{"compound": "monoclinic Fe1 Ga1 I6", "space_group": "Cm", "system": "at a pressure of 2 GPa", "method": "LDA", "maximum spin magnetic moment on a single atom [μB]": 3.337}